tetragonal ordered In0.75Al0.25P (I-42m), gap: HSE06, wavelength: 589, thickness: 500 by an independent-particle absorption spectrum (r2SCAN, shifted to HSE06's gap) → calculated absorption onset relative to the band gap 0.05 eV, index of refraction at 589 nm 3.27, birefringence Δn at 589 nm 0.034
fluorite-type PtGa2 (Fm-3m) by Boltzmann equation in r2SCAN → fractional contribution of intermode tunnelling to κph at T = 300 K from the phonon Boltzmann equation in r2SCAN 2.79 %, mean relative spectral width of the phonon modes at 300 K from Boltzmann transport theory at the r²SCAN level 2.46 %
hexagonal Nb4InC2As (P-6m2) by r²SCAN → intermediate principal plasma energy normalized to the largest 1, solar absorption efficiency of a flat surface 46 %, visible light transmittance of a film 200 nm thick 0.00 %, localised surface plasmon Q factor (−ε1/ε2) for 555 nm light 0.00, R at 555 nm 51 %, difference in %R between polarizations (λ = 555 nm) 7 points
Cu2HgSiSe4 (Pmn21) by r²SCAN → lattice thermal conductivity κa at 300 K from r2SCAN BTE calculations 1.43 W/(m K), component of the lattice thermal conductivity tensor along b at 300 K (DFT-r2SCAN, BTE) 1.04 W/(m K), c-axis phonon thermal conductivity κph at T = 300 K (Boltzmann transport equation, r²SCAN meta-GGA) 1.18 W/(m K), κ-weighted median phonon MFP (r2SCAN, BTE, 300 K) 88.7 nm, κL (avg., isotopically pure, 300 K, r2SCAN-BTE) 1.23 W/(m K), 4ph scattering rate Γ_4ph normalised by the total rate for heat-carrying modes at 300 K (BTE with r2SCAN force constants) 24.7 %
PtGe2 (Pnnm) by optB86b-vdW → magnetic moment 0.0 μB/atom
orthorhombic magnesium tin oxide (MgSn2O3) (Pnma) by AMSET without the carriers' screening of phonons (r2SCAN's bands fitted to HSE06's, with spin-orbit coupling) → μh (AMSET, 600 K) 12 cm²/(V s), AMSET power factor S²σ at optimal hole doping at 600 K 4.0 μW/(cm K²), p-type Seebeck coefficient S (10¹⁹ cm⁻³, 600 K, AMSET) 347 μV/K, peak p-type ZT at 600 K with an assumed lattice thermal conductivity 0.21, AMSET hole mobility along the second-best axis at 600 K 9 cm²/(V s), 1/τ_POP (holes, pure crystal, 600 K) 226.1 per ps
Sc3AsTe2 (R-3m) by vdW-DF3-opt2 → atomic volume 23 Å³/atom
triclinic copper tantalum oxide (Cu11Ta6O26) (P-1) by Boltzmann equation in r2SCAN+U → κC/(κP + κC) at T = 300 K (r2SCAN+U phonon BTE) 18.80 %, average phonon linewidth-to-frequency ratio at 300 K from the Boltzmann transport equation with r2SCAN+U 2.94 %